Simulation summary

amorphous In-Ga-Zn oxide (In:Ga:Zn = 1:1:2), In atom (bonded to 5 O; 2.53 Å from the defect) at interstitial H (charge -1; as a hydroxyl; nearest metals In at 2.5 Å, In at 2.6 Å, In at 2.8 Å, Zn at 2.8 Å and Ga at 3.0 Å) by LAK on r2SCAN geometries (remark: such values missed their lab check, which had only other elements; a learned potential made the glass; metals trap two of the electrons, and in HSE06 such forms are almost never as stable as charge +1; includes a lasting rearrangement of the glass) → ¹¹⁵In quadrupole coupling C_Q (eQV_zz/h) 173 MHz
C in hcp Ru at the symmetric tilt grain boundary with boundary plane (20-21) and rotation axis [1-210], A = 0.72 nm² per solute by r2SCAN (remark: only its sign was checked against measurements; the host has moments that may be an artifact) → solute-induced change in the work of separation per solute atom in the Rice-Wang model, solute staying where cleavage leaves it (negative = embrittling) -0.03 eV, change in ideal work of separation per area, solute remaining where cleavage leaves it -0.01 J/m²
Si (silicon), S-C pair (S(Si)–C(i)), charge +1, spin 1/2, about Cs symmetry, nucleus: Si with 4 Si at 2.35 to 2.36 Å, 3.37 Å from the atom with the most spin, mean of 2 alike by DD-PBE0 on HSE06 geometries (remark: the isotropic part lacks core polarization) → isotropic hyperfine interaction with the ²⁹Si nucleus -14.3 MHz, axial component b of the ²⁹Si hyperfine tensor (A∥ = a + 2b) -4.48 MHz
Au [Fm-3m], interstitial H at the intrinsic stacking fault on (111) by RPBE on rescaled r2SCAN geometries (VASP) (remark: not checked against measurements) → segregation energy at the lowest-energy site in the fault (negative = bound) -0.028 eV
perovskite SrTiO3/BaTiO3 (111) superlattice, 3 and 1 cation planes in turn, stress-free, space group Cm, pseudocubic axes a ≤ b ≤ c by r2SCAN+rVV10 (remark: not checked against measurements; the cell is polar, so this may be a frozen ferroelectric's response; omits the quantum motion that keeps real SrTiO3 non-polar) → ionic contribution to the polarization based on formal charges 14.4 μC cm⁻²
amorphous SiO2 with an amorphous Al2O3 overlayer, O atom (bonded to 1 H at 0.98 Å and 2 Al at 1.76 to 1.92 Å; bonded to the added H; 5.6 Å into the amorphous Al2O3 from the interface) at interstitial H (charge +1; 5.1 Å into the amorphous Al2O3 from the interface) in a stack by r2SCAN ΔSCF on HSE06 geometries (remark: atoms' shifts narrowly missed their lab check; one small model of the interface; includes a wider rearrangement of the stack) → O 1s chemical shift from the average binding energy in the bulk-like region of the amorphous Al2O3 in the absence of the defect 1.41 eV
H-precovered 4H-SiC(000-1) surface with bilayer steps, bare only where the reaction needs open sites, reaction SiHCl(g) → SiHCl* (addition to dangling bonds; the Si atom bridges the two sites) at an atom of a step's edge and the lower terrace's nearest (bare Si and bare C), 2.62 nm² surface cell by r2SCAN+rVV10 (remark: not checked against measurements) → product energy referenced to the separated reactants -4.93 eV
Ti(HBr)NBr3 adsorbed on N/Ti-terminated TiN(100) by r2SCAN+rVV10//rev-vdW-DF2 (remark: the same calculation in rev-vdW-DF2 missed its lab check) → formation energy taking Ti(s), HBr(g), NH3(g) and H2(g) as the reference states -7.85 eV